Calculated properties

Au2In (space group Cmc21), (100) surface, 4.4 Å film | vdW-DF-cx (remark: doubtful: the cells may differ in a second way, such as a distortion that only some of them made, so their differences needn't come from the stated change) | density of states N(E) averaged over approximately E_F ± 0.2 eV 0.319 states/eV per atom
monoclinic Zr2Te (zirconium telluride) (space group C2/m), (100) facet, 22.8 Å film | hybrid DFT (HSE06) | density of states N(E) averaged over approximately E_F ± 0.2 eV 0.559 states/eV per atom
cubic Mg-Au-In compound MgAuIn (space group F-43m) | DFT (PBEsol) | density of states N(E) averaged over approximately E_F ± 0.2 eV 0.389 states/eV per atom | mean Fermi velocity ⟨v_F⟩ 10.79 10⁵ m/s | Voigt–Reuss–Hill shear modulus 21.49 GPa | modulus of elasticity (Hill average) 58.73 GPa | second-order elastic constant C11 100.5 GPa | second-order elastic constant C12 59.77 GPa
tetragonal V-Ir-Al compound V2Ir3Al (space group P4/mmm) | r2SCAN+SOC | density of states N(E) averaged over approximately E_F ± 0.2 eV 0.764 states/eV per atom
orthorhombic Ba-Sr-Pd compound BaSr2Pd2(110) surface (space group Cmc21), 13.2 Å film | hybrid DFT (HSE06) | density of states N(E) averaged over approximately E_F ± 0.2 eV 0.418 states/eV per atom
Zr8Sn, (110) film, about 14 Å thick ({100} on the underlying cubic axes) | DFT (PBEsol) | density of states N(E) averaged over approximately E_F ± 0.2 eV 1.568 states/eV per atom
La-Ir compound La2Ir, (10-10) thin film, about 11 Å thick | hybrid DFT (HSE06) | density of states N(E) averaged over approximately E_F ± 0.2 eV 0.831 states/eV per atom
Ta2NbP (tantalum niobium phosphide), (010) thin film, about 14 Å thick (on the ordered crystal's own axes), with Mo for the outermost Nb | hybrid DFT (HSE06) | density of states N(E) averaged over approximately E_F ± 0.2 eV 0.449 states/eV per atom
monoclinic Zr2TiTe6 (zirconium titanium telluride) (space group C2/m), ultrathin sheet, 2 layers | HSE06+D3(BJ) | density of states N(E) averaged over approximately E_F ± 0.2 eV 0.203 states/eV per atom
tetragonal W2Ti2CN(100) surface (space group I-4m2), 4.2 Å film | hybrid DFT (HSE06) | density of states N(E) averaged over approximately E_F ± 0.2 eV 0.439 states/eV per atom
tetragonal Y-Pd-Cu compound Y5PdCu4(101) surface (space group P4/mmm), 10.1 Å film | SOGGA | density of states N(E) averaged over approximately E_F ± 0.2 eV 0.764 states/eV per atom
trigonal Pd-Ni-Au-In compound PdNiAuIn2 (space group P3m1) | SCAN+rVV10 | density of states N(E) averaged over approximately E_F ± 0.2 eV 0.457 states/eV per atom